Computed values

Compound  System  Theory  Remark  Formation energy (against Ir(cod)Cp(g)) [eV]
Ir(cod)Cp adsorbed on Ir(211) precovered with 7.7 O per nm²  1.82 nm² cell, cod: 1,5-cyclooctadiene  RPBE//rev-vdW-DF2  the same calculation in rev-vdW-DF2 missed its lab check on clean surfaces  -0.12